Computed values

We ran r²SCAN on LiOCN in R3m and found that its crystal density is 1.89 g/cc, its energy relative to competing phases is 104 meV per atom and its atomization energy per atom is 5.28 eV atom⁻¹.
We ran optB86b-vdW on orthorhombic WI2F6 in Fmm2 and found that its crystal density is 4.71 g/cc, its energy relative to competing phases is 26 meV per atom and its density of states at the Fermi energy is 0.16 per eV per atom.
We ran r²SCAN on hexagonal BaPt5 in P6/mmm and found that its crystal density is 15.90 g/cc, its energy relative to competing phases is -90 meV per atom, its atomization energy per atom is 5.64 eV atom⁻¹ and its density of states at the Fermi energy is 0.50 per eV per atom. In experiments on it, the density is 16.21 g/cm³ (CaCu5 type, X-ray density, X-ray powder diffraction).
When trigonal CaCu2SnP2 in P-3m1 is calculated with r²SCAN, the crystal density is 5.17 g/cc, the atomization energy per atom is 3.77 eV atom⁻¹ and the density of states at the Fermi energy is 0.298 per eV per atom.
When SrIn4PbTe2 in Cmcm is calculated with r2SCAN+rVV10, the crystal density is 6.73 g/cc, the energy relative to competing phases is 57 meV per atom, the atomization energy per atom is 3.16 eV atom⁻¹ and the density of states at the Fermi energy is 0.23 per eV per atom.
When tetragonal Hf2TcIr in P4/mmm is calculated with r²SCAN, the crystal density is 15.62 g/cc, the energy relative to competing phases is 24 meV per atom, the atomization energy per atom is 7.43 eV atom⁻¹ and the density of states at the Fermi energy is 0.27 per eV per atom.
When rhombohedral Li15Cu8As6 in R-3m is calculated with BEEF-vdW, the crystal density is 4.45 g/cc and the density of states at the Fermi energy is 0.11 per eV per atom.
We ran r²SCAN on hexagonal SrGe2O in P63mc and found that its crystal density is 4.88 g/cc, its energy relative to competing phases is 62 meV per atom and its atomization energy per atom is 4.52 eV atom⁻¹.
When CsGaH3 in C2/m is calculated with r2SCAN+rVV10, the crystal density is 3.14 g/cc and the atomization energy per atom is 2.45 eV atom⁻¹.
We ran r²SCAN on SrRh6As4 in P-6m2 and found that its crystal density is 9.57 g/cc, its energy relative to competing phases is 15 meV per atom, its atomization energy per atom is 4.85 eV atom⁻¹ and its density of states at the Fermi energy is 0.48 per eV per atom.
We ran r²SCAN on olivine-type Mg2SiS4 in Pnma and found that its crystal density is 2.43 g/cc, its energy relative to competing phases is -44 meV per atom and its atomization energy per atom is 4.17 eV atom⁻¹.
We ran HSE on rock-salt stannous sulfide in Fm-3m and found that its crystal density is 5.15 g/cc and its energy relative to competing phases is 96 meV per atom. Measurements on SnS (orthorhombic, Pnma) find a density of 5.08 g/cm³.
When LiB2O3F in R3 is calculated with r²SCAN, the crystal density is 2.05 g/cc, the energy relative to competing phases is 7 meV per atom and the atomization energy per atom is 6.06 eV atom⁻¹.
We ran r2SCAN+rVV10 on tetragonal SrAgTeF in P4/nmm and found that its crystal density is 6.38 g/cc, its energy relative to competing phases is -25 meV per atom and its atomization energy per atom is 4.30 eV atom⁻¹.
We ran r2SCAN+rVV10 on tetragonal Sr2Y5As5 in I4/mmm and found that its crystal density is 4.69 g/cc, its energy relative to competing phases is 67 meV per atom, its atomization energy per atom is 4.87 eV atom⁻¹ and its density of states at the Fermi energy is 0.41 per eV per atom.
When Y7In3C2 in Cmmm is calculated with r²SCAN, the crystal density is 5.65 g/cc, the energy relative to competing phases is 44 meV per atom, the atomization energy per atom is 4.91 eV atom⁻¹ and the density of states at the Fermi energy is 0.60 per eV per atom.
We ran r2SCAN+rVV10 on CsBr3 in Pnma (no spin) and found that its crystal density is 4.08 g/cc and its atomization energy per atom is 2.41 eV atom⁻¹.
When NaLaW2O8 in I-4 is calculated with r²SCAN, the crystal density is 6.57 g/cc, the energy relative to competing phases is -33 meV per atom and the atomization energy per atom is 6.39 eV atom⁻¹.
We ran GGA-PBE on hexagonal ScZnSi in P63/mmc and found that its crystal density is 4.59 g/cc, its energy relative to competing phases is 30 meV per atom, its atomization energy per atom is 3.79 eV atom⁻¹ and its density of states at the Fermi energy is 0.41 per eV per atom.
When rhombohedral Zr2Tc3Co in R-3m (no spin) is calculated with r²SCAN, the crystal density is 9.17 g/cc, the atomization energy per atom is 6.10 eV atom⁻¹ and the density of states at the Fermi energy is 1.349 per eV per atom.
We ran r2SCAN+rVV10 on hexagonal Rb2Mo3As3 in P-6m2 and found that its crystal density is 5.47 g/cc, its energy relative to competing phases is -13 meV per atom, its atomization energy per atom is 4.02 eV atom⁻¹ and its density of states at the Fermi energy is 0.34 per eV per atom.
When KUO2(BO3) in P1 is calculated with r2SCAN+rVV10, the crystal density is 5.02 g/cc, the energy relative to competing phases is 35 meV per atom and the atomization energy per atom is 6.35 eV atom⁻¹.
When (HF)4(ClF) in P21 is calculated with r2SCAN+D4, the crystal density is 2.05 g/cc and the energy relative to competing phases is 20 meV per atom.
When monoclinic NaLiI3 in C2/m is calculated with r2SCAN+rVV10, the crystal density is 4.10 g/cc, the energy relative to competing phases is 27 meV per atom and the atomization energy per atom is 2.53 eV atom⁻¹.
When Rb2BeSiO4 in C2 is calculated with r²SCAN, the crystal density is 3.49 g/cc, the energy relative to competing phases is 57 meV per atom and the atomization energy per atom is 5.24 eV atom⁻¹.
We ran r2SCAN+rVV10 on monoclinic Pb3O2(SeO4) in P21/m and found that its crystal density is 7.87 g/cc, its energy relative to competing phases is 6 meV per atom and its atomization energy per atom is 4.09 eV atom⁻¹.
We ran r²SCAN on tetragonal Ba2PbZrO6 in P4/nbm and found that its crystal density is 7.28 g/cc, its energy relative to competing phases is 7 meV per atom and its atomization energy per atom is 5.72 eV atom⁻¹.
We ran r²SCAN on rhombohedral Pd3CdPbS2 in R-3m and found that its crystal density is 8.41 g/cc, its atomization energy per atom is 3.63 eV atom⁻¹ and its density of states at the Fermi energy is 0.242 per eV per atom.
We ran r²SCAN on cubic VRe in Pm-3m and found that its crystal density is 14.28 g/cc, its atomization energy per atom is 6.55 eV atom⁻¹ and its density of states at the Fermi energy is 0.43 per eV per atom.
When trigonal Na2AuC6 in P-3m1 is calculated with GGA-PBE, the crystal density is 3.74 g/cc, the energy relative to competing phases is 56 meV per atom, the atomization energy per atom is 5.86 eV atom⁻¹ and the density of states at the Fermi energy is 0.26 per eV per atom.
We ran r²SCAN on hexagonal CsSn3 in P63/mmc and found that its crystal density is 5.05 g/cc, its energy relative to competing phases is 77 meV per atom, its atomization energy per atom is 2.79 eV atom⁻¹ and its density of states at the Fermi energy is 0.28 per eV per atom.
We ran r²SCAN on YIrP in P63/mmc and found that its crystal density is 9.15 g/cc, its energy relative to competing phases is 41 meV per atom, its atomization energy per atom is 6.20 eV atom⁻¹ and its density of states at the Fermi energy is 0.57 per eV per atom.